{"compound": "ScOBr", "space_group": "Pmmn", "system": "sheet, 2 layers", "method": "r2SCAN+D3(BJ)", "cleavage energy Ecl [J m⁻²]": 0.24}
{"compound": "trigonal Sn2SrTe3", "space_group": "P-3m1, no. 164", "system": "neutral Sn monovacancy (V_Sn), 24-site supercell, all Δμ = 0 relative to the elemental phases", "method": "MS1", "remark": "doubtful: it includes the strain energy of another functional's geometry", "defect formation enthalpy ΔHf [eV]": 1.34}